r²SCAN predicts that Cu at the Mo Σ3 (112) symmetric tilt GB with [1-10] tilt axis (bcc) (one solute atom per 0.73 nm²) (remark: not checked against measurements) has an E(solute at its as-cleaved free-surface site) − E(solute on a substitutional site in bulk Mo) of -1.08 eV.